First-principles data

InGaS3 [C2/m], +1% biaxial strain in the (001) plane; DFT (r2SCAN) (remark: doubtful); direction-averaged hole mass mh (harmonic mean) 1.011 m0
tetragonal perovskite SrNbO₃ [I4/mcm]; DFT (PBEsol); N(E) within ~0.2 eV of EF 0.261 states/eV per atom; total energy with respect to the Pm3̄m structure -6.38 meV atom⁻¹
NiHI [P6₃/mmc]; DFT (r2SCAN) (remark: doubtful); N(E) within ~0.2 eV of EF 0.447 states/eV per atom
PbSrZr2O6 [Fm-3m]; DFT (PBEsol) (remark: doubtful); direction-averaged hole mass mh (harmonic mean) 1.436 m0